First-principles data

| Formula | System | Theory | Remark | Common logarithm of the reaction probability per molecule striking the surface from the gas at 300 °C |
|---|---|---|---|---|
| RuCl2(CO)3(a) → RuCl(CO)3(a) + Cl(a) on the Ru(0001) surface with a preadsorbed boron density of 23.6 atoms/nm² | simulation cell of 1.02 nm² in the surface plane | harmonic transition-state theory on rev-vdW-DF2 | this method missed its lab check on clean surfaces' barriers; the layer has a lower arrangement that the search missed; the saddle has no imaginary mode on a rigid slab; the search may have missed a lower arrangement of the layer; may be too fast, as any rise to the separated fragments isn't counted; further bonds break past the saddle | 0.0 |